* NiAgAl3 in R3m, neutral Ni-on-Al antisite (next to 3 Ni), 35-atom cell, from the pure elements: r2SCAN formation enthalpy -0.1 eV
* SiSn in P2/m, neutral Si-on-Sn antisite (next to 4 Sn), 24-atom cell, Sn-rich: r2SCAN formation enthalpy -0.5 eV
* silver rhodium bromide Ag$_{2}$RhBr$_{6}$ in P$\bar{3}$1m, O$_{\mathrm{i}}^{0}$, pure-element reservoirs, 27-atom supercell: r2SCAN+D3(BJ) formation enthalpy 0.8 eV
* ZrCu$_{4}$Zn intermetallic in F$\bar{4}$3m, Zr$_{\mathrm{Cu}}^{0}$, pure-element reservoirs, 24-atom supercell: r2SCAN+rVV10 formation enthalpy 2.4 eV